{"compound": "Ba₃Pd₂As₃", "space_group": "Cmcm", "method": "r2SCAN+rVV10", "NN As–As separation [Å]": 2.51, "d_NN(Pd–As) [Å]": 2.59, "d_NN(Ba–Pd) [Å]": 3.23, "d_NN(Ba–As) [Å]": 3.28}